compound  symmetry  system  functional  remark  result
trigonal Sn$_{6}$SiC  P3m1, trigonal  -  PET-OMat-S (machine-learned potential)  -  minimum optical phonon frequency ω$_{min}$ at the Γ point (imaginary modes negative) 22.09 cm-1
LaY3Pd4O10  Pm  +2.4% biaxial strain in the (001) plane  DFT (PBEsol)  -  minimum optical phonon frequency ω$_{min}$ at the Γ point (imaginary modes negative) 84.15 cm-1
cubic ordered Al$_{0.25}$In$_{0.75}$Se  Pm$\bar{3}$m, cubic  on the lattice of AlIn3Te4  DFT (PBEsol)  -  minimum optical phonon frequency ω$_{min}$ at the Γ point (imaginary modes negative) -127.7 cm-1
Be3HgS3Se  P3m1  -  hybrid DFT (HSE06)  -  minimum optical phonon frequency ω$_{min}$ at the Γ point (imaginary modes negative) 43.24 cm-1
trigonal YCuS$_{2}$  P3m1, trigonal  on the lattice of YCuSe2  DFT (r2SCAN)  -  minimum optical phonon frequency ω$_{min}$ at the Γ point (imaginary modes negative) -35.65 cm-1
Ga6BAs7  R3m  -  DFT (PBEsol)  -  minimum optical phonon frequency ω$_{min}$ at the Γ point (imaginary modes negative) 35.83 cm-1
orthorhombic NH$_{4}$At  Imm2, orthorhombic  +1% biaxial strain in the (001) plane  DFT (PBEsol)  doubtful: two programs disagree under PBEsol  minimum optical phonon frequency ω$_{min}$ at the Γ point (imaginary modes negative) -78.76 cm-1
tetragonal Zn$_{3}$SnTe$_{4}$  I$\bar{4}$2m, tetragonal  -  PET-OMat-S (machine-learned potential)  -  minimum optical phonon frequency ω$_{min}$ at the Γ point (imaginary modes negative) 34.40 cm-1
tetragonal Nb$_{2}$Ni  I4/mcm, tetragonal  -  MACE-MPA-0 (machine-learned potential)  -  minimum optical phonon frequency ω$_{min}$ at the Γ point (imaginary modes negative) 109.8 cm-1
BaPdSiGe2  I4mm  -  hybrid DFT (HSE06)  -  minimum optical phonon frequency ω$_{min}$ at the Γ point (imaginary modes negative) 109.7 cm-1
hexagonal diamond Si  P63/mmc  +4.5% shear strain between [1-100] and [0001]  SCC-DFTB (tight binding)  -  minimum optical phonon frequency ω$_{min}$ at the Γ point (imaginary modes negative) 125.2 cm-1
monoclinic LiSO$_{3}$F  C2/m, monoclinic  +1.5% biaxial strain in the (001) plane, other dimensions held  CHGNet 0.3.0+D3(BJ) (machine-learned potential)  -  minimum optical phonon frequency ω$_{min}$ at the Γ point (imaginary modes negative) 85.51 cm-1
L12 TiPd3  Pm-3m  +1.5% biaxial strain in the (111) plane, other dimensions held  MEAM (force field)  -  minimum optical phonon frequency ω$_{min}$ at the Γ point (imaginary modes negative) 121.9 cm-1
tetragonal Ni$_{6}$Ga$_{4}$AlTl  I4/mmm, tetragonal  -  DFT (PBEsol)  -  minimum optical phonon frequency ω$_{min}$ at the Γ point (imaginary modes negative) 50.41 cm-1
orthorhombic Nb  Fddd, orthorhombic  at 9 GPa  GFN1-xTB (tight binding)  -  minimum optical phonon frequency ω$_{min}$ at the Γ point (imaginary modes negative) 59.48 cm-1
trigonal W$_{2}$Ti$_{4}$C$_{5}$Si  P3m1, trigonal  -  DFT (PBEsol)  -  minimum optical phonon frequency ω$_{min}$ at the Γ point (imaginary modes negative) 36.79 cm-1
rhombohedral LiFeHf$_{2}$O$_{6}$  R3, rhombohedral  -  Hartree-Fock  -  minimum optical phonon frequency ω$_{min}$ at the Γ point (imaginary modes negative) 132.5 cm-1
rock-salt InN  Fm-3m  +3% uniaxial strain along [110], other dimensions held  optB88-vdW  -  minimum optical phonon frequency ω$_{min}$ at the Γ point (imaginary modes negative) 197.4 cm-1
MoAu  P21/m  -  DFT (PBEsol)  -  minimum optical phonon frequency ω$_{min}$ at the Γ point (imaginary modes negative) 69.54 cm-1
tetragonal SiPtO$_{4}$  I4$_{1}$md, tetragonal  -  DFT (PBEsol)  -  minimum optical phonon frequency ω$_{min}$ at the Γ point (imaginary modes negative) 101.2 cm-1
orthorhombic FrPtH  Cmcm, orthorhombic  -  PET-MAD-S 1.6 (machine-learned potential)  -  minimum optical phonon frequency ω$_{min}$ at the Γ point (imaginary modes negative) 13.70 cm-1
rhombohedral Na$_{2}$RuI$_{6}$  R$\bar{3}$, rhombohedral  -  rVV10  -  minimum optical phonon frequency ω$_{min}$ at the Γ point (imaginary modes negative) 32.22 cm-1
monoclinic ordered SnS$_{0.2}$Se$_{0.2}$Te$_{0.6}$  Cm, monoclinic  -  DFT (PBEsol)  -  minimum optical phonon frequency ω$_{min}$ at the Γ point (imaginary modes negative) 25.32 cm-1
LuNbO4  P2/c  -  DFT (r2SCAN)  -  minimum optical phonon frequency ω$_{min}$ at the Γ point (imaginary modes negative) 111.6 cm-1; average ε$_{∞}$ 4.693; long-wavelength index of refraction (isotropic average) 2.166
tetragonal Ni$_{3}$Sn  I4/mmm, tetragonal  -  DFT (r2SCAN)  -  minimum optical phonon frequency ω$_{min}$ at the Γ point (imaginary modes negative) 160.1 cm-1
tetragonal HfTaMoRu  P4mm, tetragonal  -  SevenNet-l3i5 (machine-learned potential)  -  minimum optical phonon frequency ω$_{min}$ at the Γ point (imaginary modes negative) 66.87 cm-1
monoclinic Os$_{2}$Se$_{5}$  C2/m, monoclinic  -  DFT (PBEsol)  -  minimum optical phonon frequency ω$_{min}$ at the Γ point (imaginary modes negative) 54.14 cm-1
tetragonal BaSr$_{2}$Mg  P4mm, tetragonal  -  PET-OMAD-S (machine-learned potential)  -  minimum optical phonon frequency ω$_{min}$ at the Γ point (imaginary modes negative) 54.19 cm-1
tetragonal FeCo$_{2}$PdN  P4/mmm, tetragonal  +1.12% shear strain between [110] and [001]  hybrid DFT (HSE06)  -  minimum optical phonon frequency ω$_{min}$ at the Γ point (imaginary modes negative) 153.7 cm-1
tetragonal Na$_{2}$InNbO$_{4}$  I$\bar{4}$2m, tetragonal  -  MACE-MPA-0 (machine-learned potential)  doubtful: it relaxed to a cell whose proportions differ from the given one's by over 8%  minimum optical phonon frequency ω$_{min}$ at the Γ point (imaginary modes negative) -68.84 cm-1
rhombohedral PbHg$_{3}$ZnS$_{5}$  R3m, rhombohedral  on the lattice of CdHg3ZnS5  DFT (r2SCAN)  -  minimum optical phonon frequency ω$_{min}$ at the Γ point (imaginary modes negative) -29.50 cm-1
hexagonal ZrN  P$\bar{6}$2m, hexagonal  -  hybrid DFT (HSE06)  -  minimum optical phonon frequency ω$_{min}$ at the Γ point (imaginary modes negative) 135.1 cm-1